1. an adlayer of CN on Al-terminated Ni2Al3(10-11), 1.21 nm² cell: rev-vdW-DF2 surface work function at 8.3 adsorbates/nm² 5.97 eV, mean atoms-in-molecules (Bader) net charge per adsorbate at 8.3 per square nanometre -1.41 e